First-principles data

* 2H-WS2 (P63/mmc) with a substitutional Hf_W density of 7.7×10²⁰ cm⁻³ (4.17% of the W sublattice), layered crystal in bulk form, neutral dopant superlattice, r2SCAN+rVV10 cell parameters of the undoped host, SOC excluded: LAK on r²SCAN+rVV10 geometries (remark: not checked against measurements; its carriers just fill a band of the ordered array, and might be free in a random alloy) energy of the conduction valley at 0.25 of the way from K to H relative to the band edge (undoped host) 0.163 eV, change on doping in the energy of the conduction valley at 0.25 of the way from K to H relative to the band edge 0.022 eV
* 2H-WS2 (P63/mmc) with a substitutional C_S density of 7.7×10²⁰ cm⁻³ (2.08% of the S sublattice), layered crystal in bulk form, neutral dopant superlattice, r2SCAN+rVV10 cell parameters of the undoped host, SOC excluded: TASK on r²SCAN+rVV10 geometries (remark: not checked against measurements) energy of the conduction valley at 0.25 of the way from K to H relative to the band edge (undoped host) 0.023 eV, change on doping in the energy of the conduction valley at 0.25 of the way from K to H relative to the band edge -0.085 eV
* 2H-MoSe2 (P63/mmc) with a substitutional Ti_Mo density of 6.7×10²⁰ cm⁻³ (4.17% of the Mo sublattice), layered crystal in bulk form, neutral dopant superlattice, r2SCAN+rVV10 cell parameters of the undoped host, SOC excluded: HSE06 on r²SCAN+rVV10 geometries (remark: not checked against measurements; its carriers are neither clearly free nor bound) energy of the conduction valley at 0.25 of the way from K to H relative to the band edge (undoped host) 0.170 eV, change on doping in the energy of the conduction valley at 0.25 of the way from K to H relative to the band edge 0.002 eV, depth of the valence valley at K below the valence band edge (undoped host) 0.272 eV
* 2H-WS2 (P63/mmc) with a substitutional Fe_W density of 7.7×10²⁰ cm⁻³ (4.17% of the W sublattice), layered bulk, periodic neutral impurities, cell held at the host r2SCAN+rVV10 lattice, point group -6m2 at the dopant, SOC neglected: r²SCAN on r²SCAN+rVV10 geometries (remark: not checked against measurements; another form is close in energy, and other methods may prefer it) energy of the conduction valley at 0.25 of the way from K to H relative to the band edge (undoped host) 0.169 eV